Calculated properties

We ran r2SCAN on C40 TiSi2 in P6222 and found that its density of states within about 0.2 eV of the Fermi energy is 0.368 states/eV per atom.
We ran r2SCAN on IrPt2NiAl4 in Cmmm and found that its density of states within about 0.2 eV of the Fermi energy is 0.327 states/eV per atom.